First-principles data

Crystal, System, Functional, Remark, Result
"Be-substituted Ge (Fd-3m, dopant site fraction 3.12%, dopant density 1.4×10²¹ cm⁻³)", "regularly spaced neutral dopants, constrained to the pristine r2SCAN cell, no SO coupling, CBM assigned to the L point", HSE06 on r²SCAN geometries, not checked against measurements, shift on doping of the lowest level into which the conduction band edge splits 0.079 eV; spectral weight of the lowest level into which the conduction band edge splits 74 %; shift on doping of the second-lowest level into which the conduction band edge splits 0.456 eV; spectral weight of the second-lowest level into which the conduction band edge splits 20 %
GaAlAs2 (P-4m2) doped with sulfur to 3.4×10²⁰ cm⁻³ (1.56% of the arsenic sites), "ordered-alloy model without spin-orbit coupling, periodic arrangement of neutral dopant atoms, undoped bulk r2SCAN cell dimensions", LAK on r²SCAN geometries, not checked against measurements, shift on doping of the lowest level into which the conduction band edge splits -0.134 eV; spectral weight of the lowest level into which the conduction band edge splits 36 %; shift on doping of the second-lowest level into which the conduction band edge splits -0.028 eV; spectral weight of the second-lowest level into which the conduction band edge splits 49 %; shift on doping of the third-lowest level into which the conduction band edge splits 0.092 eV; spectral weight of the third-lowest level into which the conduction band edge splits 11 %